First-principles data

- trigonal K2LiCrBr6 (space group P-3m1, no. 164): r²SCAN+U+rVV10 computed E_gap 2.11 eV
- monoclinic La4BiAs2P (space group P2/m, no. 10): HSE computed E_gap 0.00 eV